[r2SCAN] AlInZr (No. 141): electrons per atom (filled shells, Zr 4d) = 3.3, band centre from the Fermi level (filled shells, Zr 4d) = -2.12 eV, electrons per atom (filled shells, In 5s) = 1.0, band centre from the Fermi level (filled shells, In 5s) = -6.38 eV, electrons per atom (filled shells, In 5p) = 2.2, band centre from the Fermi level (filled shells, In 5p) = -3.32 eV